- CeYCo6B4 in P6/mmm, no. 191: r²SCAN density 8.00 g/cm³, energy above competing phases 23 meV/atom, cohesive energy 5.49 eV/atom, states at Fermi level 0.19 per eV per atom
- SrFe2Se4 in I4/m, no. 87: r²SCAN largest atomic moment 3.31 μB, magnetisation 0.00 T